First-principles data

formula & symmetry & method & volume per atom [Å^3/atom] \\
\hline
HfSn$_3$Se$_8$ & Cmmm, no. 65 & PBEsol & 25.2 \\